Computed values

| Compound | Space group | System | Theory | Lowest zone-center optical phonon frequency (negative if imaginary) [1/cm] | ⟨ε_∞⟩ | Zero-frequency electronic refractive index (directional average) | n_e − n_o |
|---|---|---|---|---|---|---|---|
| Ra₂ZnF₆ | P3̄m1 | on the lattice of Ba2ZnF6 | DFT-PBEsol | 88.67 | 2.891 | 1.700 | -0.008 |